DFT results

Within DFT-r2SCAN, Al8Cu3Ir (C222) ((010) plane strained biaxially by -3%) is found to have a density of electronic states g(E) within roughly 0.4 eV on either side of the Fermi level of 0.321 states/eV per atom and a mean in-plane normal stress in the tension-positive convention of -8.057 GPa. ZnFeO2 (Pmmm) (on the lattice of CdFeO2) was studied in DFT-PBE, where its density of electronic states g(E) within roughly 0.4 eV on either side of the Fermi level equals 0.665 states/eV per atom and its maximum local spin moment equals 3.560 Bohr magnetons. Within DFT-r2SCAN, Nb3TaO8 (C2/m) (under 10 GPa) is found to have a density of electronic states g(E) within roughly 0.4 eV on either side of the Fermi level of 0.394 states/eV per atom. Within RPBE, RbVMnO6 (Imma) is found to have a density of electronic states g(E) within roughly 0.4 eV on either side of the Fermi level of 0.496 states/eV per atom, a degree of spin polarisation around EF of 80.89 % and a maximum local spin moment of 1.202 Bohr magnetons. Within DFT-r2SCAN, Sn2GePb5 (P3m1) (-1.5% strain applied along the [0001] axis) is found to have a density of electronic states g(E) within roughly 0.4 eV on either side of the Fermi level of 0.232 states/eV per atom. MnCsP (P4/nmm) (spin polarization neglected) was studied in DFT-PBEsol, where its density of electronic states g(E) within roughly 0.4 eV on either side of the Fermi level equals 1.286 states/eV per atom and its ΔE vs. FM start equals 167.8 meV per Mn atom. Within DFT-PBEsol, Ti4HfZr3Si8 (Pmm2) is found to have a density of electronic states g(E) within roughly 0.4 eV on either side of the Fermi level of 0.578 states/eV per atom. Within DFT-PBEsol, ZrHfN2 (P3m1) is found to have a density of electronic states g(E) within roughly 0.4 eV on either side of the Fermi level of 0.254 states/eV per atom and a relative energy vs. the P-6m2 ordering with 25% heteroatomic pairs of -0.084 meV/atom. In8N7Sb (Cm) was studied in PBEsol+D3, where its density of electronic states g(E) within roughly 0.4 eV on either side of the Fermi level equals 0.090 states/eV per atom. Sn2SiGe3 (Cm) (+1.5% strain applied along the [010] axis) was studied in DFT-r2SCAN, where its density of electronic states g(E) within roughly 0.4 eV on either side of the Fermi level equals 0.079 states/eV per atom, its energy difference ΔE with respect to the unstrained lattice equals 1.767 meV/atom and its applied uniaxial stress (σ > 0 for tension) equals 1.550 GPa. Within DFT (LDA), Al8Cu3Ru (C222) is found to have a density of electronic states g(E) within roughly 0.4 eV on either side of the Fermi level of 0.399 states/eV per atom. Ti2CN (P3m1) was studied in DFT-r2SCAN, where its density of electronic states g(E) within roughly 0.4 eV on either side of the Fermi level equals 0.295 states/eV per atom and its energy per atom referenced to the P-3m1 atomic arrangement equals -12.09 meV/atom.